Calculated properties

When rhombohedral Zn12Cu6Ni (R-3) is calculated with r2SCAN+rVV10, for the best-conducting or the mean polarisation, the lowest plasmon energy for the electric field along the most conductive direction or averaged over directions is 12.82 eV.
We ran r2SCAN, for the best-conducting or the mean polarisation on hexagonal InNi3Ge2 (P6/mmm) (remark: above a zero of ε1 at 3.10 eV that is too damped to count) and found that its lowest plasmon energy for the electric field along the most conductive direction or averaged over directions is 15.54 eV.
We ran r2SCAN+rVV10, for the best-conducting or the mean polarisation on Ho3Mg8 (R-3m) (remark: above a zero of ε1 at 0.74 eV that is too damped to count) and found that its lowest plasmon energy for the electric field along the most conductive direction or averaged over directions is 11.42 eV.
When D024 Ni3Ti is calculated with r2SCAN, for the best-conducting or the mean polarisation (remark: above a zero of ε1 at 0.25 eV that is too damped to count), the lowest plasmon energy for the electric field along the most conductive direction or averaged over directions is 10.80 eV.